DFT-PBEsol predicts that the (001) surface of CoCu8 (I4/mmm) (3.6 Å film) has a total magnetic moment per atom of 0.19 Bohr magnetons per atom.
DFT (r2SCAN) predicts that the (100) surface of GdPt2Si2 (P4/nmm) (4.2 Å film) has a total magnetic moment per atom of 1.44 Bohr magnetons per atom.
DFT (LDA) gives a (100) slab of orthorhombic FeB (iron monoboride) (No. 63) (8.5 Å film) a total magnetic moment per atom of 0.67 Bohr magnetons per atom.
HSE03 gives tetragonal Pt4NiAg(110) (No. 123) (5.8 Å film) a total magnetic moment per atom of 0.41 Bohr magnetons per atom.
HSE06+D3(BJ) gives a free-standing 2D crystal of monoclinic VPt3S3Se5 (No. 8) (1 layer) a total magnetic moment per atom of 0.08 Bohr magnetons per atom.
DFT (r2SCAN) predicts that monoclinic VTaO4 (No. 14) has a total magnetic moment per atom of 0.33 Bohr magnetons per atom.
rVV10 predicts that rock salt plutonium monoselenide has a total magnetic moment per atom of 2.90 Bohr magnetons per atom.
r2SCAN+D3(BJ) predicts that monoclinic NiF5 (No. 15) has a total magnetic moment per atom of 0.17 Bohr magnetons per atom.